First-principles data

Task: estimate the LC-ωPBE-D3(BJ)/SMD//B3LYP-D4 result for the attack of HF₂⁻ in water that breaks the Si-Si bond of Si(OSiH₃)₂(SiH₃)-SiH₃ (a model cluster for native-oxide-covered silicon) (3 additional explicit water molecules, 1 M etchant, associative mechanism) (remark: this method missed its lab check).
Answer: Gibbs energy change ΔG for forming the prereaction complex from the separated reactants at 25 °C 33.8 kJ/mol, ΔG_TS1 relative to the sum of the isolated reactants (Si–F bond making, T = 25 °C) 46.2 kJ/mol, free energy of intermediate 1 (adduct) at 25 °C with respect to the separated reactants 42.8 kJ/mol, relative Gibbs energy of TS2 (Si-Si cleavage, 25 °C, separated reactants = 0) 78.7 kJ/mol, free energy of intermediate 2, with the bond cleaved and a new group on the centre, relative to the isolated reactants at 25 °C 64.6 kJ/mol and relative free energy of TS3 (2 H transfers, 25 °C, isolated reactants = 0) 74.0 kJ/mol

Q: What does RPBE on rescaled PBEsol geometries give for cleavage fracture on a (0001) plane decorated with Ti_Co substitutional defects in Co (P6₃/mmc) (4.78 Ti atoms/nm² (1 per 4 primitive surface cells), charge-neutral supercell, cleaved between atomic layers 1.98 Å apart) (remark: the same calculation in PBEsol missed its lab check)?
A: The E_seg per Ti atom (bulk → relaxed cleavage surface, negative values weaken cohesion) is -0.06 eV and the relative shift of the relaxed separation work from the pure-crystal value is -1.2 %.

Q: What does r2SCAN give for the cubic stacking inclusion, four layers thick, on (0001) in ZnO (P6₃mc) (both interfaces combined) (remark: not checked against measurements)?
A: The fault energy per unit area is 137 mJ/m² and the unrelaxed fault energy is 138 mJ/m².

Q: What does HSE06 on r2SCAN+rVV10 geometries give for cubic zinc-blende GaN with 16.7% of the cations substituted by Ca and 16.7% by Hf (0 GPa, Ga₃₂Ca₈Hf₈N₄₈ quasirandom supercell, single configuration) (remark: this method missed its lab check)?
A: The calculated E_g (counting any defect levels) is 2.59 eV.

Q: What does PBEsol on r2SCAN geometries give for the superlattice intrinsic stacking fault (SISF) on (111) in Cu₃Pd (Pm-3m) (R = 1/3[-1-12]) (remark: the same calculation in r2SCAN missed its lab check)?
A: The fault energy per unit area is -18.7 mJ/m².

Q: What does scalar-relativistic MP2 give for a two-atom system of uncharged Na and La in free space (CM-frame energies, classical scattering off the repulsive wall of the lowest electronic state found) (remark: not checked against measurements; less sure, as one determinant describes the pair poorly)?
A: The diffusion cross-section Q⁽¹⁾ at E = 100 eV is 3.96 Å², the diffusion cross-section Q⁽¹⁾ at E = 300 eV is 2.22 Å², the diffusion cross-section Q⁽¹⁾ at E = 1000 eV is 1.12 Å² and the diffusion cross-section Q⁽¹⁾ at E = 3000 eV is 0.528 Å².

Q: What does r2SCAN with semicore states give for an O atom (bonded to 2 In and 1 Zn at 2.03 to 2.08 Å) in amorphous mixed oxide of indium, gallium and zinc in the atomic proportions 1:1:2 (pristine, quenched model 4) (remark: such values missed their lab check; a learned potential made the glass)?
A: The ¹⁷O NMR quadrupolar coupling parameter C_Q is 5.25 MHz.

Q: What does optB88-vdW//rev-vdW-DF2 give for the reaction CH₂CHC(a) → CHCHC(a) + H(a) on IrSi(011), Si termination, b < a < c axis convention (remark: the same calculation in rev-vdW-DF2 missed its lab check)?
A: The E_TS − E_IS, with the adsorbed reactant as initial state is 0.94 eV.

Q: What does rev-vdW-DF2 give for *RuCl(CO)₃ → *RuCl(CO)₂ + *CO on the Al-terminated (100) facet of RuAl (remark: this method missed its lab check; the saddle has no imaginary mode on a rigid slab)?
A: The E_TS − E_IS, with the adsorbed reactant as initial state is 0.54 eV.

Q: What does HSE06 ΔSCF on r2SCAN geometries give for the Hf_Si-V_Si complex in α-quartz SiO₂ (charge 0, atom: O with 1 Si at 1.60 Å and 1 Hf at 2.05 Å, 1.7 Å from the defect) (remark: such values missed their lab check)?
A: The ΔE_B(O 1s) relative to the perfect crystal is -1.85 eV.

Q: What does BEEF-vdW on rescaled rev-vdW-DF2 geometries give for the phosphorus atom adsorbed on the (111) surface of aluminum (phosphorus coverage of 2.0 nm⁻², most stable position) (remark: the same calculation in rev-vdW-DF2 missed its lab check on pure metals)?
A: The adsorption energy of P relative to gas-phase PH₃ − 3/2 H₂ (negative = exothermic) is -0.97 eV.

Task: estimate the rev-vdW-DF2 result for monolayer SnS2 on a polar monolayer of α-In2Se3-type Ga2S3 (1×1 on 1×1 cells, the polar layer strained to fit, as the polar layer's dipole switches from away from SnS2 to toward it) (remark: not checked against measurements).
Answer: total-energy change per area, ΔE_tot/A 0.81 meV/Å², change in the electrostatic potential step ΔV (vacuum above minus vacuum below) 2.635 V, variation of the valence band offset (VBO), taken as the edge of SnS₂ minus that of the polar layer -1.315 eV, Δ[E_CBM(SnS₂) − E_CBM(polar layer)] -1.504 eV and change in the mean on-site electrostatic potential of SnS₂ referenced to that of the polar layer 1.274 V

Q: What does rev-vdW-DF2 give for the reaction N2H4* → 2 NH2* on Mo(110) precovered with 2.7 CH2CHCH2 per nm² (1.12 nm² cell) (remark: not checked against measurements)?
A: The reaction energy E_rxn, non-interacting separate adsorbates is -3.02 eV.

Task: estimate the HSE06 result for Zn on In's site in zinc-blende InAs (F-43m) (with the pure elements as reservoirs) (remark: not checked against measurements).
Answer: defect formation enthalpy with the Fermi energy at midgap 0.62 eV, defect charge state q (E_F at midgap) -1 e and formation energy (charge -1, Fermi level at VBM) 0.83 eV

Q: What does HSE06 on r2SCAN geometries give for an O atom (bonded to 3 In and 1 Zn at 1.94 to 2.44 Å) in low-density a-InGaZnO₄ (ρ = 5.24 g/cm³) (pristine, quenched model 4) (remark: such values missed their lab check; a learned potential made the glass; the sign means little, as η is near 1)?
A: The ¹⁷O NMR quadrupolar coupling parameter C_Q is -2.38 MHz.

Q: What does r2SCAN give for a Clᵢ center in Cu (Fm-3m) (ground-state configuration, Cl adjacent to 6 Cu) (remark: rough, from a coarse k-mesh)?
A: The relaxation volume ΔV_rel is 27.6 Å³.